Calculated properties

Compound	Symmetry	Functional	Result
rhombohedral BiFeO3	R3c	r2SCAN	largest altermagnetic splitting 0.29 eV; mean altermagnetic splitting 0.045 eV; lead of the best altermagnetic order over the best other 74.5 meV per magnetic atom
YIrS3	Pnma	r2SCAN	density 6.84 g/cm³; energy above competing phases 48 meV/atom; cohesive energy 5.43 eV/atom